DFT results

- Cs₂HfF₆ in P3̄m1: rev-vdW-DF2 D_calc 5.27 g/cm3, decomposition energy (negative if stable) -46 meV/atom
- Pd₃ZnIn₂ in P4/mmm: r²SCAN D_calc 10.45 g/cm3, decomposition energy (negative if stable) 25 meV/atom, E_coh 3.65 eV atom⁻¹, DOS at the Fermi level 0.33 per eV per atom